Computed values

Crystal, Space group, Method, Alloy formation enthalpy from the C2/c parent compounds Y2Se3 and Y2S3 [meV/atom]
Y2SeS2, C2/c, LDA, -4.003